DFT results

r2SCAN+rVV10 predicts that an M-phase (P21/c) Hf0.5Zr0.5O2 (011) film with 8 layers of metal ions and vacuum on both sides (alternating planes of hafnium and zirconium, oxygen atoms added as peroxide, 3 on each face per 38 Å² cell) (remark: not checked against measurements) has an average metal–oxygen bond distance for O bonded to 3 cations on the side with the higher vacuum level of 2.09 Å, a mean Bader charge qB of oxygen with 3 cation neighbours at the face where the vacuum level is higher of -1.30 e, a mean bond length of peroxide O bound to 1 cation (at the face with the higher vacuum level) of 2.05 Å, a mean Bader charge of peroxide O bound to 1 cation (at the face with the higher vacuum level) of -0.52 e, a mean bond length of peroxide O bound to 2 cations (at the face with the higher vacuum level) of 2.16 Å and a mean Bader charge of peroxide O bound to 2 cations (at the face with the higher vacuum level) of -0.62 e.

r2SCAN+rVV10 predicts that an unsupported (101) slab of rutile GeO2 (space group P42/mnm) containing 6 cation layers (2×1 in-plane cell, uptake of 2 NH3 per face per 46 Å²) (remark: not checked against measurements) has a mean bond distance from surface O to its 3 nearest-neighbor cations of 1.93 Å, a mean Bader charge qB of μ_3-O at the surface of -1.28 e, an average M–OH bond length for surface OH coordinated to 1 cation of 1.83 Å and a mean QTAIM charge of surface OH with 1 nearest-neighbour cation of -0.65 e.